First-principles data

Calculations on Ti4VCN4 (R3m) (-0.75% biaxial strain in the (0001) plane) with DFT (PBE) yield an atomic volume of 9.4 A^3/atom. With DFT (PBE), we obtain for YAlPAs (Pmm2) (at 1 GPa) a unit cell dimension a of 4.096 Å, a unit-cell edge length b of 4.185 Å, a unit-cell edge length c of 6.220 Å, a volumetric mass density of 3.454 g/cm³, an avg. NN distance rNN of 2.512 Å and an average of the 4 shortest interatomic distances from the Y site of 2.726 Å. Calculations on GaAl4As5 (I-4) with RPBE (remark: doubtful) yield an electron effective mass of 0.10 m_0. With DFT (PBE), we obtain for LaMn4Zn8 (I4/mmm) a net magnetization of 0.78 μB/atom.